{"formula": "HfZrO", "sg": "Cmmm", "xc": "DFT-HSE06", "theoretical band gap [eV]": 0.0}
{"formula": "LiAgHgBr4", "sg": "I-4", "xc": "SCAN+rVV10", "electron effective mass [m_e]": 0.33}
{"formula": "gamma-magnesium orthosilicate", "case": "As at the Si position, 1 in 8", "xc": "r2SCAN+rVV10", "substitution energy [eV]": 6.6}
{"formula": "Mg3Y2Si3N8", "sg": "Pm", "xc": "r2SCAN0", "theoretical widest gap near the Fermi level [eV]": 3.366, "theoretical gap between filled and empty levels [eV]": 3.366}
{"formula": "HgSnBi2(11-20) surface", "sg": "R-3m", "case": "4.4 Å film", "xc": "DFT-r2SCAN", "surface energy [J/m2]": 0.2}
{"formula": "CaAg2S2(11-20) surface", "sg": "P-3m1", "case": "10.3 Å film", "xc": "DFT (LDA)", "electron affinity [eV]": 4.3}
{"formula": "PtNb2Se6", "sg": "C2/m", "xc": "HSE06+D3(BJ)", "density of states within about 0.2 eV of the Fermi level [states/eV per atom]": 0.138}
{"formula": "TlInF3", "sg": "C2/m", "case": "(110) surface, 4.2 Å film", "xc": "DFT-HSE06", "ionization potential [eV]": 7.0}